* reaction HCOOH* → HCO* + OH* on Ru(0001) precovered with 3.1 Me-amd per nm², 1.59 nm² cell, Me-amd: N,N'-dimethylacetamidinate: rev-vdW-DF2 C-O bond length in the transition state (breaking bond) 2.04 Å, magnitude of the imaginary frequency at the transition state in the rigid-slab approximation 202 cm-1, Bader charge on the adsorbate in the transition state (net) -0.85 e, ZPE correction to Ea,fwd -0.04 eV
* dissociation of adsorbed CH3OH to adsorbed CH3 and OH on the Mo(110) surface with CH2CHCHCH2 preadsorbed at a coverage of 1.8 nm⁻², 1.12 nm² cell: rev-vdW-DF2 (remark: the layer has a lower arrangement that the search missed) C-O bond length in the transition state (breaking bond) 2.10 Å, magnitude of the imaginary frequency at the transition state in the rigid-slab approximation 407 cm-1, Bader charge on the adsorbate in the transition state (net) -0.46 e, ZPE correction to Ea,fwd -0.16 eV